Calculated properties

compound, symmetry, system, measured, method, remark, result
α-cristobalite SiO2(101) with 4.9 single silanols per nm², -, "band of the O-H stretch of OH bonded to C and Hf (one mode per cell) at the reacting site after the step O-HfCl3* + glycol → O-HfCl2(OCH2CH2OH)* + HCl (earlier: HfCl4 binds at O-H and loses Cl as HCl), 1.6 nm² cell", -, GGA-PBEsol, "not checked against measurements; another conformer than in r2SCAN+rVV10; the product may have lower forms; rough, from few k-points", "absolute IR intensity A per cell (E ∥ surface, both directions summed) 40 km/mol"
adsorbate-free Cu (111) facet, -, "surface Cu atom (bonded to 9 Cu, and to 2 C of the adsorbate; 0.1 Å above the adsorbate-free surface's top heavy atom; one of 2 alike) beside intact adsorbed 3-hexyne, coverage 0.67 per nm²", -, r2SCAN ΔSCF on r2SCAN+rVV10 geometries, "its lab check passed, but had no case like this", "EB(Cu 2p3/2) (EF = 0, calibrated to one experimental line) 932.81 eV; Cu 2p3/2 BE shift from the substrate signal 0.01 eV; initial-state component of the Cu 2p3/2 binding energy shift with respect to the substrate line 0.14 eV; final-state contribution to the Cu 2p3/2 core-level shift relative to the substrate peak -0.13 eV"
β-phase Si3N4 (0001) surface with areal densities of 6.0 NH2/nm² and 6.0 NH/nm², -, "band of the symmetric C-H stretch of CH3 bonded to O (2 modes per cell) at the reacting site after the step N-H* + SiPh(OMe)3 → N-SiPh(OMe)2* + MeOH, 1.5 nm² cell", -, GGA-PBEsol, the product may have lower forms, bond length averaged over the stretching bonds 1.106 Å
"bare Si0.5Ge0.5(100), with buckled dimers (p(2×2))", -, "O atom (bonded to 2 Si and Ge of the surface) of reacted O2 (split into O (on Si) and O (on Ge and Si)), coverage 0.82 per nm²", -, r2SCAN ΔSCF on r2SCAN+rVV10 geometries, not checked against measurements; one random arrangement of the alloy; other products may be lower, O 1s chemical shift referenced to the oxygen atom bonded to 2 H in the free H2O molecule -3.31 eV; initial-state O 1s chemical shift referenced to O bonded to 2 H atoms in the free H2O molecule 1.47 eV; final-state effect on the O 1s core-electron binding energy shift from O bonded to 2 H in gaseous H2O -4.78 eV
unsupported 8-cation-layer (011) slab cleaved from ferroelectric o-ZrO2 (Pca21), -, "polar axis c, at -3% biaxial strain, bare", -, PBEsol on r2SCAN+rVV10 geometries, not checked against measurements; it may have no barrier to the lower form; only metastable, vacuum level of the positively polarized surface relative to the negatively polarized surface -1.05 eV
amorphous oxide with a metal composition of In:Ga:Zn = 2:1:1, -, O atom (of those within 4 Å) whose 1s level changes most at an O vacancy (charge +2), -, r2SCAN with half a core hole, such values missed their lab check; a learned potential made the glass; some sites aren't minima in HSE06; some sites include a lasting rearrangement of the glass, "arithmetic mean of the oxygen K-edge onsets of 34 sites (defined at 0.25 Mb, 1 eV spectral broadening, energy axis calibrated with the measured ZnO peak) 531.60 eV; minimum O K-edge absorption onset over 34 sites (cross-section threshold 0.25 Mb, 1 eV broadening, calibrated to the measured ZnO peak) 530.27 eV; photon energy at which the O K-edge absorption cross-section rises to 0.25 Mb (highest of 34 sites, 1 eV broadening, calibrated on the experimental ZnO peak) 532.92 eV; spread (1 s.d.) of the X-ray absorption onset at the oxygen K edge among 34 sites 0.53 eV; photon energy at which the O K-edge cross-section first reaches 0.25 Mb, averaged over the 4 sites bonded to 2 In and 1 Ga (1 eV broadening, calibrated to the measured ZnO peak) 531.67 eV; arithmetic mean of the oxygen K-edge onsets of the 4 sites with bonds to 2 indium, 1 gallium and 1 zinc atoms (defined at 0.25 Mb, 1 eV spectral broadening, energy axis calibrated with the measured ZnO peak) 531.78 eV"
"TaN (WC-type), (11-21) twin boundary, C on N site", -, one solute atom per 0.66 nm², -, GGA-PBEsol, not checked against measurements, "lowest segregation energy, referenced to a substitutional site in bulk TaN (negative values favour segregation) -0.14 eV"
otherwise bare AlN(10-10) surface, -, "reaction NH3(g) + C2H5* → NH2* + C2H6(g) (exchange with a surface group; the molecule's H atom bonds to the surface group's C atom, and the rest of the molecule stays on the surface) at a surface Al atom, a neighbouring N bears H, 1.23 nm² cell", -, RPBE//r2SCAN+rVV10, not checked against measurements, activation energy from the adsorbed state 1.50 eV; saddle-point energy relative to the reactant asymptote 0.10 eV; reverse barrier from the adsorbed products 1.26 eV
Pt, "Fm-3m, cubic", "(301) surface, unreconstructed, vicinal to (100)", "Pt (fcc, Fm-3m): work function = 5.5 eV (polycrystal)", GGA-PBEsol, not checked against measurements, work function Φ 5.54 eV
amorphous oxide with a metal composition of In:Ga:Zn = 1:2:1, -, "Ga atom (with a share of the trapped electrons; neighbours O at 1.86, 1.88 and 1.91 Å; nearest metal In at 2.76 Å; 1.31 Å from the defect) at an O vacancy with one H 3.9 Å away (charge -1; as H on metal; the missing O was bonded to 2 Ga and 1 Zn; the metals nearest to the vacant site are Ga at 1.3 Å, Ga at 2.1 Å, In at 2.1 Å, Ga at 3.3 Å and Ga at 3.4 Å)", -, LAK on r2SCAN geometries, "such values missed their lab check; a learned potential made the glass; metals trap two of the electrons, and in HSE06 such forms are almost never as stable as charge +1", gallium-71 quadrupolar coupling C_Q -15.1 MHz; asymmetry parameter η of the electric field gradient tensor 0.56
GaSb (F-43m) at 6.25% S occupancy of the Sb site (1.1×10²¹ S atoms per cm³), -, "periodic array of neutral dopants, at the undoped r2SCAN+rVV10 lattice, no spin-orbit coupling", -, HSE06 on r2SCAN geometries, this method missed its lab check, theoretical shift in bandgap energy from the undoped to the doped crystal (host-like band edges) -0.372 eV
SiHCl3(a) → SiCl3(a) + H(a) on Si-terminated t-MoSi2(112) predosed to a coverage of 16.9 F atoms/nm², -, 1.24 nm² cell, -, r2SCAN+rVV10//rev-vdW-DF2, "the same calculation in rev-vdW-DF2 missed its lab check on clean surfaces' barriers; the surface itself rearranges; the layer rearranges into a higher form than its reference, and a lower one may exist; the layer has a lower arrangement that the search missed; may include a further rebuilding of the surface; further bonds break past the saddle", reverse Ea relative to isolated adsorbed products 2.62 eV